First-principles data

gaseous GaCl(NMe3), name: chloro(trimethylamine)gallium; binary-encounter-Bethe (BEB) theory on G0W0 levels//ωB97X-D3(BJ) (remark: not checked against measurements); ⟨σ_ion v⟩ for Maxwellian electrons at kT_e = 2 eV: 7.2e-16 m³/s; ⟨σ_ion v⟩ for Maxwellian electrons at kT_e = 3 eV: 5e-15 m³/s; ⟨σ_ion v⟩ for Maxwellian electrons at kT_e = 5 eV: 2.9e-14 m³/s; ⟨σ_ion v⟩ for Maxwellian electrons at kT_e = 10 eV: 1.4e-13 m³/s
reaction SiCl₄* → SiCl₃* + Cl* on Si-terminated tetragonal MoSi₂(112) precovered with 8.1 CO per nm², supercell area of 1.24 nm²; RPBE//rev-vdW-DF2 (remark: the layer has a lower arrangement that the search missed; the surface itself rearranges; counts from the reactant's rearranged layer; the top may be too high, as its layer is in a higher form than the reactant's; may include a further rebuilding of the surface); Ea,app (from the gas-phase reactant): 1.81 eV; change in transition-state energy from the clean surface, with both energies relative to the gas: 0.45 eV
Mo(110), with half a layer of O in threefold hollows (2×1), surface Mo atom (bonded to 2 O and 10 Mo, and to O of the adsorbate; 1.1 Å below the adsorbate-free surface's top heavy atom) beside reacted BuPO3H2 (split into C4H10O3P (on Mo) and H (on O)), coverage 0.55 per nm²; r2SCAN+rVV10 (remark: other products may be lower); minimum Mo–O bond length: 2.05 Å; longest Mo–O bond length: 2.08 Å; lower end of the Mo–Mo bond-length range: 2.62 Å; longest Mo–Mo bond length: 3.19 Å; bond length between surface Mo and adsorbate O: 2.25 Å
Bi interstitial in a-Ru₅₀Ti₅₀, inserted into the largest voids, then relaxed, average over sites; PBEsol on r2SCAN geometries (remark: not checked against measurements; a learned potential made the glass; other atoms move most in some hops); saddle-point solution energy of the lowest-barrier hop vs. bulk Bi: 1.93 eV
SiO₂-covered 4H-SiC(112̄0), C atom (bonded to 1 H at 1.09 Å and 3 Si at 1.79 to 1.84 Å; bonded to the added H; 1.0 Å into the 4H-SiC from the interface) at N on C's site with added H (charge 0; 2.1 Å into the 4H-SiC from the interface) in a stack; r2SCAN ΔSCF on HSE06 geometries (remark: atoms' shifts narrowly missed their lab check; one small model of the interface); C 1s core-level shift relative to the same atom in the defect-free structure: -1.63 eV
Al₂O₃ on SiO₂ (both amorphous), O atom (bonded to 3 Al at 1.77 to 1.82 Å; 2.2 Å from the defect's centre; 2.8 Å into the amorphous Al2O3 from the interface) at an O vacancy (charge 0; 2.6 Å into the amorphous Al2O3 from the interface) in a stack; PBEsol ΔSCF on HSE06 geometries (remark: atoms' shifts narrowly missed their lab check; one small model of the interface); O 1s core-level shift relative to the same atom in the defect-free structure: 0.02 eV; initial-state part of the defect-induced O 1s BE shift (same atom, with vs. without the defect): 0.24 eV; final-state relaxation contribution to the O 1s BE shift vs. the same atom with no defect: -0.22 eV
Co interstitial in a-TiSi₂O₆, charge state +1, averaged over the lowest-energy site in each cell; r²SCAN (remark: a learned potential made the glass; charge or spin leaves the guest in some cells); net Bader charge of Co: 1.17 e; total spin moment of the cell: 2 μ_B
amorphous InGaO_x (In/Ga = 1/1), O atom (bonded to 3 In; 2.97 Å from the defect) at an O vacancy holding one H (charge +1; as H on metal; the missing O was bonded to 2 In and 2 Ga; nearest metals Ga at 2.1 Å, In at 2.2 Å, Ga at 2.4 Å, In at 2.9 Å and In at 3.4 Å); r²SCAN (remark: not checked against measurements; a learned potential made the glass; the structure isn't a minimum in HSE06; without the cell's charged background, about 0.2 eV higher per unit of positive charge; with the core hole its sign may differ); O 1s binding energy shift in the initial-state approximation, relative to the O mean in the pristine film: -0.09 eV; initial-state contribution to the O 1s binding energy shift, referenced to the same atom with no defect present: 0.27 eV
cubic BAs (space group F4̄3m), Fe interstitial, charge state +1, 3 unpaired electrons, free-carrier scattering neglected; HSE06 (partly with r2SCAN force constants) + T-matrix and Boltzmann transport (remark: the same calculation in r2SCAN missed its lab check on dopants that give free carriers; leaves out scattering by the defect's spin or reorientation; rough, as its electronic state depends on the k-points); critical defect density nc for a 10% loss of lattice thermal conductivity (LTC) at 300 K: 3.3e+17 per cm³; critical defect density nc for a 50% loss of lattice thermal conductivity (LTC) at 300 K: 3.5e+18 per cm³
rhombohedral perovskite LaAlO₃, N-N pair (N_O–N_O), charge 0, atom: N with 1 N at 1.67 Å, 2 Al at 1.89 to 2.10 Å and 4 La at 2.50 to 2.99 Å, part of the defect; r²SCAN; ground-state Bader charge of N: -1.43 e
4H-SiC (space group P6₃mc), As interstitial, 4H, neutral charge state, 1 unpaired e⁻; r²SCAN; As-Si bond length (2 nearest Si atoms): 2.19 Å; harmonic arsenic–silicon stretch constant for the 2 closest silicon atoms: 15.2 eV/Å²; separation between arsenic and its 3rd closest neighbouring silicon atom: 2.20 Å; As–Si bond-stretching force constant k (3rd closest Si atom): 14.2 eV/Å²; As–Si distance (4th nearest Si atom): 2.22 Å; spring constant along the line from arsenic to the 4th closest silicon atom: 13.8 eV/Å²
bare θ-TaN(0001), ending in Ta, ordered monolayer of the phosphonic acid C4H11O3P (R-PO(OH)2 → RPO3H* + ½ H2, R = butyl), 3.36 molecules per nm², 1 per cell; BEEF-vdW on rev-vdW-DF2 geometries (remark: not checked against measurements; the uncoated surface has a lower, rebuilt form; a packing that reacted further is lower, so the layer may not last); ΔE_rxn per molecule (vs uncoated surface + gas, negative if favourable): -2.62 eV
β-Ga2O3 (space group C2/m), C on O's site next to a vacancy of O, on the O site with 4 Ga neighbours at a mean 2.01 Å and the O site with 3 Ga neighbours at a mean 1.87 Å, net spin 1 μB at charge +3 and 0 μB at charge +2; DD-r2SCAN (remark: one charge is never the lowest (negative U); the pair isn't bound at some charges; the host also self-traps holes; from an extrapolated curve; such barriers missed their lab check, and real ones can be far lower); classical hole capture barrier at charge +2 from the configuration coordinate diagram: 0.10 eV
SiO₂(0001) α-quartz surface bearing 9.7 F atoms per square nanometre, after each of 0.7 O atoms per square nanometre was swapped for 2 F atoms, 1.44 nm² supercell; r2SCAN+rVV10; valence band edge of the top half of the slab, referenced to the vacuum level: -9.58 eV; local LUMO energy in the slab's upper half (vacuum level as zero): -2.06 eV
F_O defect in a-In-Ga-Zn-O with a cation ratio of In:Ga:Zn = 2:1:2, averaged over sites; r²SCAN (remark: a learned potential made the glass; not checked against measurements; a lower hop is often missed; one hop doesn't show how mobile it is); minimum single-hop activation energy for F migration, q = +1: 1.41 eV
GaN, H-F pair (Hᵢ–Fᵢ), total spin moment of 1 μB in the +1 charge state and 0 μB in the 0 charge state, with a metastable structure in the 0 charge state; HISS (remark: the same atoms are lower as another defect; such values missed their lab check); vertical PL energy, conduction band electron captured by the defect at q = +1: 1.12 eV; vertical optical ionization energy, hole to the valence band, initial charge state +1: 2.94 eV
the reaction Ni(Me-amd)2* → Ni(CH3NC(CH3)NCH2)(Me-amd)* + H* on Al/Ni-terminated NiAl(110) precovered with 5.5 C2H5 per nm², 1.64 nm² cell, Me-amd: N,N'-dimethylacetamidinate; harmonic transition-state theory on optB88-vdW//rev-vdW-DF2 (remark: the same calculation in rev-vdW-DF2 missed its lab check on clean surfaces' barriers; the layer rearranges into a lower form than its reference; the barrier may be far too high, as the path may not begin at the reactant's lowest pose; counts from the reactant's rearranged layer; the top may be too high, as its layer is in a higher form than the reactant's; the search may have missed a lower arrangement of the layer; getting through the layer probably has a higher barrier; may be too fast, as any rise to the separated fragments isn't counted); log10 of the rate constant of the forward reaction in s⁻¹ at 200 °C: -11.7; log10 of the rate constant of the forward reaction in s⁻¹ at 300 °C: -8.3; log10 of the rate constant of the forward reaction in s⁻¹ at 400 °C: -5.8
bare (1̄11) surface of monoclinic ZrO₂, C atom (in C3H5O2; bonded to 2 O and C) of reacted EtCOOH (split into C3H5O2 (on Zr) and H (on O)), adsorbate coverage of 0.75 per nm²; r2SCAN+rVV10 (remark: other products may be lower); minimum C–O bond length: 1.26 Å; longest C–O bond length: 1.28 Å; d(C–C): 1.50 Å; height relative to the topmost heavy atom of the surface before adsorption: 1.3 Å
N substituting for O together with added F near the amorphous SiO₂/amorphous InGaZnO₄ interface (structural model 2), 1.5 Å from interface 1 on the amorphous InGaZnO₄ side; HISS (remark: one site in one model; not checked against measurements); energy released on binding a free F atom, with the defect in charge state -1 both before and after: 4.40 eV; binding energy of F relative to a free F atom (positive if bound), Fermi level at the CBM of amorphous InGaZnO₄: 4.38 eV
grain boundary diffusion of Ge along the Σ5 (310)[001] symmetric tilt grain boundary in fcc Au; RPBE (remark: the same calculation in r2SCAN missed its lab check); ΔE(Ge_Au–V_Au) vs. the lowest-energy Ge configuration there: 0.08 eV; Ge interstitial(cy) energy relative to the Ge ground-state configuration there: 0.14 eV
Si(110) slab with H atoms on the remaining surface sites, band of the Si-H stretch of SiH bonded to three Si (2 modes per cell) at the reacting site after the step SiHCl3(g) → SiHCl2* + Cl* (at two bonded surface atoms (bare Ge and bare Ge)), 1.3 nm² surface cell; rev-vdW-DF2 (remark: the product may have lower forms); average length of the stretching bonds: 1.501 Å
aqueous conversion of [Y(C5H7O2)(OH)(H2O)5]⁺ (square antiprismatic, singlet, ligand bound by 2 carbonyl O) to [Y(C5H7O2)(OH)(H2O)4]⁺ (pentagonal bipyramidal, singlet, ligand bound by 2 carbonyl O), balanced by liquid water; ligand, in any protonation state: acetylacetonate; PBE0-D3(BJ)/SMD//B3LYP-D4 with no outer waters (remark: not checked against measurements); standard ΔG at 25 °C: -8.5 kJ mol⁻¹
reaction AlH(Cp)* → AlH* + (Cp)* on Al-terminated Ni2Al3(10-11); rev-vdW-DF2; TS Al···C distance (bond cleavage): 2.31 Å; transition-state imaginary-mode wavenumber with immobile slab atoms, sign dropped: 122 1/cm; net Bader charge on the adsorbate in the activated complex: -2.09 e; ZPE difference between transition state and initial state: -0.05 eV
gaseous SiPh(OMe)3, name: trimethoxy(phenyl)silane; G0W0@ωB97X-D3(BJ)//ωB97X-D3(BJ); IE of occupied level 13, numbered from the top with degenerate levels merged: 15.2 eV; IE of occupied level 14, numbered from the top with degenerate levels merged: 15.6 eV; IE of occupied level 15, numbered from the top with degenerate levels merged: 15.9 eV; IE of occupied level 16, numbered from the top with degenerate levels merged: 16.5 eV; IE of occupied level 17, numbered from the top with degenerate levels merged: 17.2 eV; IE of occupied level 18, numbered from the top with degenerate levels merged: 17.9 eV